DFT-PBEsol predicts that K2TlIn3Br6 (C2) has an energy of formation of -1.11 eV/atom.

optPBE-vdW gives Be<sub>5</sub>Ti (P6/mmm) an energy of formation of -0.21 eV/atom.

rev-vdW-DF2 gives SrSn5 (P6/mmm) an energy of formation of -0.24 eV/atom.

DFT-r2SCAN gives ZrNiGeSi (Pmn2<sub>1</sub>) an energy of formation of -0.52 eV/atom.

DFT (LDA) gives Cu<sub>2</sub>Si (Fm-3m) an energy of formation of 0.04 eV/atom.

DFT-HSE06 predicts that V<sub>5</sub>Mo<sub>2</sub> (I4/mmm) has an energy of formation of -0.08 eV/atom.

N12 predicts that PtIn<sub>2</sub> (I4/mcm) has an energy of formation of -0.42 eV/atom.

DFT-PBEsol gives KLi<sub>2</sub>SbSeS<sub>3</sub> (Cm) an energy of formation of -0.86 eV/atom.

DFT-PBEsol gives MgZrAuAg (F-43m) an energy of formation of -0.42 eV/atom.

DFT-PBEsol predicts that In2Ga3AlAs6 (P-4m2) has an energy of formation of -0.27 eV/atom.

OFR2 gives HfSb<sub>2</sub> (P4/nmm) an energy of formation of -0.40 eV/atom.

DFT-r2SCAN gives MgZnHfO<sub>4</sub> (Imma) an energy of formation of -2.89 eV/atom.

DFT-HSE06 gives In<sub>2</sub>Ga<sub>2</sub>P<sub>3</sub>As (R3m) (remark: doubtful: it includes the strain energy of another functional's geometry) an energy of formation of -0.39 eV/atom.

DFT-r2SCAN predicts that CoIr<sub>2</sub>Si<sub>6</sub> (P-3m1) has an energy of formation of -0.47 eV/atom.

DFT-HSE06 gives Sr<sub>3</sub>CaCu<sub>2</sub> (P4/mmm) an energy of formation of 0.04 eV/atom.

PET-OMAD-S (machine-learned potential) predicts that In4N3P (P-43m) has an energy of formation of 0.06 eV/atom.